At the SCAN level, rhombohedral HgZnSSe (R3m) (remark: doubtful: the gap is so narrow that the bands may be crossed or inverted) shows a calculated energy gap of 0.03 eV.
At the LDA level, CrBr2 (Cmc21) (remark: not the ground state) shows a maximum spin magnetic moment on a single atom of 3.478 Bohr magnetons.